Computed values

Crystal & Space group & Case & Method & Remark & Total magnetic moment per cell [μ_B] & Highest spin moment of any atom [μ_B] \\
\hline
2H-CSi & - & In replacing Si, site fraction 1/18 & DFT-r2SCAN & doubtful: the moment doesn't fit the electron count, so bands are partly filled on this k-mesh & 0.798 & 0.053 \\
trigonal GaP & No. 156 & Pb replacing Ga, site fraction 1/18 & MS2 & doubtful: the moment doesn't fit the electron count, so bands are partly filled on this k-mesh & 0.510 & 0.044 \\
monoclinic Mo$_4$S$_7$Te & No. 6 & Fe replacing Mo (site 1 of 4), 25% Fe doping & PBEsol+U & doubtful: the moment doesn't fit the electron count, so bands are partly filled on this k-mesh & 2.228 & 2.836 \\
trigonal O$_2$Zr & No. 164 & N replacing O, 16.7% N doping & MS2 & - & 1 & 0.534 \\
GeP & - & Si substituting for P (site 1 of 3) in a sheet, 1 in 18 & DFT-PBE & - & 1 & 0.630 \\
hexagonal MoSe$_4$W & No. 187 & Cl replacing Se (next to 3 Mo), biaxial ε$_∥$ = -1.6% on (0001), doping level 1/16 & DFT (LDA) & doubtful & 0.001 & 0.000 \\
TiSnO4 & F-43m & Ga substituting for Ti, 1 in 4 & DFT-PBE & - & 1 & 0.201 \\
monoclinic As$_3$Ga$_3$In$_2$Sb$_2$ & No. 8 & neutral Sb on the In site (next to 1 As and 3 Sb), 30-atom host supercell & WC & doubtful & 0.363 & 0.113 \\
trigonal HfSe$_4$Zr & No. 164 & Br replacing Se (next to 3 Zr), 6.25% Br doping, +1.5% biaxial strain in the (0001) plane & DFT-PBE & doubtful & 0.330 & 0.103 \\
trigonal Al$_5$InP$_6$ & No. 156 & neutral P-site vacancy (site 5 of 6), 48-atom host supercell & PBE+D3(BJ) & doubtful: the moment doesn't fit the electron count, so bands are partly filled on this k-mesh & 0.777 & 0.144 \\
tetragonal GaInN$_2$ & No. 115 & neutral In-site vacancy, 32-atom host supercell & DFT (LDA) & - & 2.997 & 0.545 \\
monoclinic Al$_4$As$_6$GaIn & No. 3 & S replacing As (next to 4 Al), site fraction 1/12 & DFT-PBEsol & doubtful & 0.167 & 0.007 \\